Computed values

r2SCAN gives a Zn atom (bonded to 4 O; 3.47 Å from the defect) at an O vacancy holding one H (charge +1; as H on metal; the missing O was bonded to 3 In and 1 Zn; nearest metals In at 2.1 Å, In at 2.3 Å, In at 2.4 Å, Zn at 2.4 Å and Zn at 3.0 Å) in amorphous InGaZnO₄ (a-InGaZnO₄) (remark: such values missed their lab check; a learned potential made the glass) a quadrupole coupling C_Q of ⁶⁷Zn of 19.8 MHz and a field-gradient asymmetry η of 0.63.